Calculated properties

Compound & System & Method & Remark & Standard deviation of the (+1/-1) charge transition level above the VBM across sites [eV] \\
\hline
amorphous ZrSiO4 & P on Si's site & DFT-HSE06 & this method failed its lab check; a learned potential made the glass & 0.25 \\